{"compound": "rhombohedral MgZn6Te7", "space_group": "R3m", "method": "PBEsol", "θ_D from the mean sound velocity [K]": 215.0}
{"compound": "tetragonal LaTaO4 (lanthanum tantalate)", "space_group": "I41/a", "system": "+2.4% equibiaxial strain in (001)", "method": "LDA", "calculated E_gap [eV]": 4.48}